Calculated properties

formula	case	method	result
third transition state in the aqueous cleavage of the B-N bond of B(OH)2-NHB(NH2)2 (a cluster model of boron nitride) by water (helped by H3PO4)	3 further explicit waters, etchant at 1 mol/L, associative path; at this point: B-N breaks	B3LYP-D4/C-PCM	B–N distance to the leaving group 1.954 angstrom; imaginary frequency magnitude 229 cm^-1
second intermediate in the aqueous cleavage of the B-N bond of B(NH2)(OH)-NHB(NH2)2 (a cluster model of boron nitride) by HF with H3O⁺	3 further explicit waters, etchant at 1 mol/L, its parts already together, associative path; at this point: adduct	B3LYP-D4/C-PCM	B–N distance to the leaving group 1.594 angstrom; new B–F bond length 1.415 angstrom; entering group–reaction centre–leaving group bond angle 107 degrees
third transition state in the aqueous cleavage of the B-N bond of B(OH)2-NHSiH3 (a cluster model of SiBN) by water (helped by H3PO4)	3 further explicit waters, etchant at 1 mol/L, associative path; at this point: B-N breaks	B3LYP-D4/C-PCM	B–N distance to the leaving group 2.200 angstrom; imaginary frequency magnitude 216 cm^-1
second transition state in the aqueous cleavage of the B-N bond of B(OH)2-NHBH2 (a cluster model of boron nitride) by F⁻	3 further explicit waters, etchant at 1 mol/L, associative path; at this point: B-N breaks and H transfer	B3LYP-D4/C-PCM	B–N distance to the leaving group 1.892 angstrom; imaginary frequency magnitude 223 cm^-1
second transition state in the aqueous cleavage of the B-N bond of B(OH)2-NHBH2 (a cluster model of boron nitride) by HF	3 further explicit waters, etchant at 1 mol/L, associative path; at this point: H transfer	B3LYP-D4/C-PCM	B–N distance to the leaving group 1.585 angstrom; imaginary frequency magnitude 1046 cm^-1